Q: What does r2SCAN give for C2Cs2N7Na3 [Fmmm]?
A: The mass per unit volume is 2.92 g cm⁻³, the E_hull (compound itself excluded from the hull) is 70 meV atom⁻¹ and the cohesive energy per atom is 4.21 eV/atom.

Task: estimate the r2SCAN result for HgMg2Sr2 [I4/mmm].
Answer: mass per unit volume 4.47 g cm⁻³, E_hull (compound itself excluded from the hull) 49 meV atom⁻¹, cohesive energy per atom 1.75 eV/atom and density of states at the Fermi energy 0.62 per eV per atom

Q: What does r2SCAN+rVV10 give for AlBeF5 [C2/c]?
A: The mass per unit volume is 2.99 g cm⁻³ and the cohesive energy per atom is 5.46 eV/atom.

Q: What does r2SCAN give for MAX-phase CGaSc2?
A: The mass per unit volume is 4.14 g cm⁻³, the E_hull (compound itself excluded from the hull) is 70 meV atom⁻¹, the cohesive energy per atom is 5.25 eV/atom and the density of states at the Fermi energy is 0.59 per eV per atom.

Task: estimate the PBEsol result for CaGeSi [I4_1md].
Answer: mass per unit volume 3.65 g cm⁻³ and density of states at the Fermi energy 0.30 per eV per atom

Task: estimate the r2SCAN+rVV10 result for Cl2RbTl [P4/mmm].
Answer: mass per unit volume 5.31 g cm⁻³, E_hull (compound itself excluded from the hull) 1 meV atom⁻¹ and cohesive energy per atom 3.20 eV/atom

Q: What does r2SCAN+D3 give for H6OsSr2 [Fm-3m]?
A: The mass per unit volume is 5.69 g cm⁻³ and the E_hull (compound itself excluded from the hull) is -244 meV atom⁻¹.

Q: What does rev-vdW-DF2 give for defect chalcopyrite CdIn2Te4?
A: The mass per unit volume is 5.69 g cm⁻³ and the E_hull (compound itself excluded from the hull) is -17 meV atom⁻¹.
Measurements on CdIn2Te4 (I-4) find a density of 5.9 g/cm³ (defect chalcopyrite).